Task: estimate the DFT (LDA) result for FePt₃ (I4/mmm, no. 139).
Answer: density of electronic states g(E) within roughly 0.2 eV on either side of the Fermi level 1.142 states/eV per atom, Fermi velocity averaged over the Fermi surface 2.679 10⁵ m/s, DOS spin polarization near EF -8.75 % and largest atomic spin magnetic moment 3.072 μB
Measurements on FePt3 (Cu3Au type, Pm-3m) find an ordered moment of 3.3 μB (for Fe, atomically ordered, neutron diffraction).

Task: estimate the DFT-HSE06 result for Ge incorporated on the Sb sublattice (site 2 of 2) in Rb₃KAg₂Sb₂ (Pm, no. 6) (on 1 of 8 sublattice sites) (remark: doubtful).
Answer: calculated largest gap near EF 0.883 eV

Q: What does DFT-HSE06 give for Pt incorporated on the Pd sublattice in Y₂PdAs₂ (P6₃mc, no. 186) (on 1 of 8 sublattice sites)?
A: The substitutional energy is -0.07 eV.

Task: estimate the DFT-PBEsol result for the (110) surface of PdNi3B2 (Fmm2) (7.5 Å film) (remark: doubtful: the cells may differ in a second way, such as a distortion that only some of them made, so their differences needn't come from the stated change).
Answer: density of electronic states g(E) within roughly 0.2 eV on either side of the Fermi level 0.621 states/eV per atom

Task: estimate the vdW-DF3-opt1 result for the (001) surface of Cu6Zn5Ge (P2/m) (12.7 Å film).
Answer: vacuum work function 4.88 eV

Q: What does DFT-HSE06 give for HfTiZnGa (I4̄m2, no. 119)?
A: The density of electronic states g(E) within roughly 0.4 eV on either side of the Fermi level is 0.557 states/eV per atom.

Q: What does DFT-r2SCAN give for a neutral Ag-on-Te antisite defect (site 1 of 2) in La₅AgTe₈ (I4̄, no. 82) (28-atom supercell)?
A: The average nearest-neighbor outward relaxation at the defect site is -0.155 angstrom and the largest displacement magnitude among host-lattice atoms is 1.333 angstrom.

Q: What does DFT-HSE06 give for Hf incorporated on the Ti sublattice in Ti₂GeO₆ (P4₂/mnm, no. 136) (on 1 of 8 sublattice sites)?
A: The substitutional energy is -0.82 eV.

Q: What does r2SCAN+rVV10 give for Li₁₇CoO₁₈ (Cm, no. 8) (short dopant–dopant distance) (remark: doubtful: the cells may differ in a second way, such as a distortion that only some of them made, so their differences needn't come from the stated change)?
A: The energy of the pair relative to the two isolated defects is -3.661 eV.

Q: What does DFT-PBEsol give for Zn substituting for Co in Y5Co2Pt (Fmmm) (1 in 8)?
A: The substitutional energy is 0.22 eV.

Task: estimate the DFT-r2SCAN result for Ti₂TaB₆ (P6/mmm, no. 191).
Answer: density of electronic states g(E) within roughly 0.4 eV on either side of the Fermi level 0.214 states/eV per atom

Q: What does DFT-r2SCAN give for Pt incorporated on the Ge sublattice in stannite Cu₂ZnGeS₄ (I4̄2m, no. 121) (on 1 of 4 sublattice sites)?
A: The calculated highest occupied to lowest unoccupied eigenvalue gap is 0.000 eV.

Task: estimate the DFT-HSE06 result for As incorporated on the Sb sublattice in Ba₆PtSb₂ (P31m, no. 157) (on 1 of 6 sublattice sites).
Answer: substitutional energy 0.10 eV

Task: estimate the DFT-HSE06 result for the (101) surface of YHfNi (P4/nmm, no. 129) (d_slab = 14.6 Å) (remark: doubtful: it includes the strain energy of another functional's geometry).
Answer: specific surface energy 1.66 J m-2

Q: What does r2SCAN+SOC give for the (110) surface of Heusler ZrCu₂In (d_slab = 6.7 Å)?
A: The specific surface energy is 1.59 J m-2.

Q: What does DFT-r2SCAN give for a neutral Te-on-Ge antisite in Y3GeTe2 (P-3m1) (24-atom cell)?
A: The average nearest-neighbor outward relaxation at the defect site is 0.170 angstrom and the largest displacement magnitude among host-lattice atoms is 0.172 angstrom.

Q: What does DFT-r2SCAN give for the (100) surface of AgCuIn₂Se₄ (I4̄2m, no. 121) (d_slab = 14.8 Å)?
A: The EA is 5.33 eV.

Q: What does DFT-HSE06 give for the (010) surface of Cd₅S₃SeTe (Imm2, no. 44) (d_slab = 4.3 Å)?
A: The calculated minimum direct band gap is 2.323 eV.

Q: What does HISS+SOC give for the (100) surface of SrAg₄ (I4/mmm, no. 139) (d_slab = 4.3 Å) (remark: doubtful)?
A: The calculated minimum direct band gap is 0.415 eV.

Task: estimate the TASK result for CuSbSe (Pnma, no. 62) (remark: doubtful: the gap is so narrow that the bands may be inverted).
Answer: directional harmonic mean hole mass ⟨1/mh*⟩⁻¹ 0.218 m_0

Task: estimate the DFT-r2SCAN result for TaNb4Mn5 (P4/mmm).
Answer: unit-cell parameter a 3.049 angstrom, unit-cell edge length c 15.26 angstrom, crystal density 9.686 g/cm³, avg. NN distance rNN 2.641 angstrom and shortest nearest-neighbor distance 2.639 angstrom

Q: What does DFT-PBEsol give for Re substituting for Mn (site 1 of 3) in MnGa (R-3m) (1 in 13)?
A: The substitutional energy is 0.61 eV.

Task: estimate the BEEF-vdW result for ZrTaCoNi₃ (R3m, no. 160) (remark: doubtful: the average over energy may be far from the value at the Fermi level itself, and can even change the other way).
Answer: density of electronic states g(E) within roughly 0.4 eV on either side of the Fermi level 1.230 states/eV per atom

Task: estimate the DFT-PBEsol result for Sn incorporated on the Sb sublattice in PdPtSb₂ (P3̄m1, no. 164) (on 1 of 18 sublattice sites).
Answer: substitutional energy -0.28 eV

Task: estimate the DFT-HSE06 result for the (010) surface of Fe₅Si (Cmmm, no. 65) (d_slab = 17.7 Å).
Answer: calculated VBM–CBM gap 0.00 eV

Task: estimate the BLYP result for a neutral Nb monovacancy in NbVRu₂ (P4/mmm, no. 123) (32-atom supercell, elemental reference states) (remark: doubtful: it includes the strain energy of another functional's geometry).
Answer: energy of formation 1.25 eV

Task: estimate the HSEsol result for Zr₂FeAl₃ (P6₃/mmc, no. 194) (remark: not the ground state).
Answer: density of electronic states g(E) within roughly 0.4 eV on either side of the Fermi level 0.560 states/eV per atom, DOS spin polarization near EF 5.06 % and largest atomic spin magnetic moment 2.938 μB

Q: What does DFT-r2SCAN give for the (101) surface of RbSrSb (P4/nmm, no. 129) (d_slab = 9.3 Å)?
A: The calculated VBM–CBM gap is 1.38 eV.

Task: estimate the DFT-HSE06 result for Sb incorporated on the Mn sublattice in CsMnAs (P4/nmm, no. 129) (on 1 of 8 sublattice sites) (remark: doubtful: it includes the strain energy of another functional's geometry).
Answer: substitutional energy 1.35 eV

Task: estimate the r2SCAN+D4 result for Ga₂PAs (P1, no. 1).
Answer: calculated largest gap near EF 1.651 eV and calculated highest occupied to lowest unoccupied eigenvalue gap 1.651 eV
When GaP0.5As0.5 (alloy, F-43m) is measured, the band gap is 2.05 eV.

Q: What does DFT-r2SCAN give for Pb incorporated on the Ga sublattice in CaZn₃Ga (I4mm, no. 107) (on 1 of 5 sublattice sites)?
A: The substitutional energy is 0.45 eV.

Task: estimate the MACE-MPA-0 (machine-learned potential) result for the (100) surface of CaFeSn₃ (I4mm, no. 107) (d_slab = 7.1 Å) (remark: doubtful: the cells may differ in a second way, such as a distortion that only some of them made, so their differences needn't come from the stated change).
Answer: specific surface energy 0.59 J m-2